Calculated properties

* Mg2 O4 Si1 (C2/m, monoclinic): DFT-PBEsol average electron effective mass 0.36 m0
* Bi1 Na2 O6 Ta1 (R3, rhombohedral): DFT (LDA) average electron effective mass 0.55 m0
* Ag3 In1 O8 P2 (C2/m, monoclinic), +3% isotropic strain within the (001) plane: DFT (LDA) average electron effective mass 0.41 m0
* beta-Al2TiO5 (Cmcm), +2.4% biaxial strain in the (001) plane: DFT (r2SCAN) average electron effective mass 3.01 m0
* Ca1 Na1 Si1 Tl1 (F-43m, cubic): mBJ (remark: doubtful: the gap is so narrow that the bands may be inverted) average electron effective mass 0.15 m0
* Ag3 Nb1 S2 Se2 (Cmm2, orthorhombic): DFT-PBEsol (remark: doubtful) average electron effective mass 1.21 m0
* C6H6S6 (P21/c, monoclinic), at a pressure of 6 GPa: HISS average electron effective mass 1.30 m0
* Cd1 Pb4 S4 Te1 (I4/m, tetragonal), +1% axial strain in the [100] direction: DFT (r2SCAN) average electron effective mass 0.24 m0
* monoclinic HfO2 (P21/c, monoclinic), -0.75% isotropic strain within the (001) plane: mBJ average electron effective mass 1.36 m0
* C10H4N2S2 (P-1, triclinic), +1% isotropic strain within the (010) plane: DFT (LDA) average electron effective mass 2.36 m0
* SrCa2N2 (P-3m1): DFT-PBEsol average electron effective mass 0.26 m0
* Mn2 Se4 Si1 (I-42m, tetragonal): hybrid DFT (HSE06) average electron effective mass 0.76 m0